DFT results

Experiment gives O2Ti (phase not stated) a density of 4.26 g/cm³ (theoretical density). O2Ti in #180 was studied in r2SCAN meta-GGA, where its a equals 5.720 Å, its lattice parameter c equals 6.286 Å, its theoretical density equals 2.234 g/cm³, its mean nearest-neighbor separation equals 1.812 Å and its mean interatomic distance between titanium and its 4 nearest neighbouring atoms equals 1.812 Å.